Calculated properties

Li12NiPt [P2/m, monoclinic] was studied in PBEsol, where its Ni–neighbour distance averaged over the 8 closest atoms equals 2.650 Å and its Pt–neighbour distance averaged over the 8 closest atoms equals 2.660 Å.
Al7CoNi4Pt2 [Pm, monoclinic] was studied in r2SCAN, where its Ni–neighbour distance averaged over the 8 closest atoms equals 2.504 Å and its Co–neighbour distance averaged over the 8 closest atoms equals 2.485 Å.
Ni3Si4 [C2/m, monoclinic] was studied in r2SCAN, where its Ni–neighbour distance averaged over the 8 closest atoms equals 2.368 Å.
Within PBEsol, FeMo6Nb8Ni [Fmmm, orthorhombic] is found to have a Ni–neighbour distance averaged over the 8 closest atoms of 2.718 Å.